Task: estimate the HSE06 result for a neutral Sn-on-Ag antisite (site 2 of 2) in Ag2SnSb in P21/m (32-atom cell).
Answer: density of states within about 0.4 eV of the Fermi level 0.330 states/eV per atom

Q: What does LDA give for a neutral Ti vacancy defect (VTi) (next to 6 Al, 2 Cu and 4 Ti) in orthorhombic Al<sub>5</sub>CuTi<sub>6</sub> in Cmmm, #65 (36 atoms/cell)?
A: The density of states within about 0.4 eV of the Fermi level is 0.959 states/eV per atom.

Q: What does optB88-vdW give for Ta replacing Y (TaY) in rhombohedral Ca<sub>4</sub>ScTe<sub>8</sub>Y<sub>3</sub> in R-3m, #166 (1 in every 6 substituted)?
A: The density of states within about 0.4 eV of the Fermi level is 0.415 states/eV per atom.

Task: estimate the r²SCAN result for a neutral C interstitial in MnFeHfSi2 in I-4m2 (25-atom cell).
Answer: density of states within about 0.4 eV of the Fermi level 0.467 states/eV per atom, spin polarisation near the Fermi level 3.91 %, net spin moment of the cell 23.3 μB and largest spin moment on one atom 2.813 μB